compound  system  theory  remark  most stable charge state over the full Si bandgap [e]
interstitial H near the interface of SiO2 on Si(001) (model 3)  0.5 Å into the amorphous SiO2 from interface 1, bonded to 1 Si at charge +1, bonded to 1 Si at charge -1  TASK  one site in one model; shallow levels aren't counted  1